Simulation summary

Q: What does r²SCAN give for CuAl2-type Ta<sub>2</sub>Ni(110) (no spin)?
A: The surface energy γ is 2.96 J/m2.

Q: What does r²SCAN give for the (130) surface of NdCrB4 (Cmmm)?
A: The surface energy γ is 2.53 J/m2.

Q: What does r2SCAN+rVV10 give for LaY<sub>3</sub>Rh<sub>3</sub>PtSbTe<sub>3</sub>(11-22) (P6<sub>3</sub>mc, No. 186)?
A: The surface energy γ is 1.26 J/m2.

Task: estimate the r²SCAN result for the (100) surface of LiAl2PS2 (Pnnm).
Answer: surface energy γ 0.24 J/m2

Q: What does r²SCAN give for MgAlSbTe(010) (Pna2<sub>1</sub>, No. 33)?
A: The surface energy γ is 0.37 J/m2.

Q: What does r²SCAN give for YAlTeO<sub>6</sub>(11-22) (P312, No. 149)?
A: The surface energy γ is 1.44 J/m2.

Q: What does r²SCAN give for Hf<sub>3</sub>P<sub>4</sub>(310) (I-43d, No. 220)?
A: The surface energy γ is 1.09 J/m2.

Q: What does r²SCAN give for ZrNb<sub>13</sub>N(110) (P4/nmm, No. 129)?
A: The surface energy γ is 2.18 J/m2.